Calculated properties

When SnP2Se6 in R3, no. 146 is calculated with HSE, the calculated Eg (direct) is 1.64 eV.
We ran r²SCAN, Reuss's bound at 300 K on RuSi4P4 in P1, no. 1 and found that its bulk modulus (Reuss bound) at 300 K calculated with r²SCAN is 124.9 GPa.
When MgP2 in Pna2_1, no. 33 is calculated with HSE, the calculated Eg (direct) is 2.32 eV.
We ran r²SCAN on a (010)-oriented surface of Na4Mn2O5 in Fddd, no. 70 and found that its ionization potential (IP) is 3.02 eV.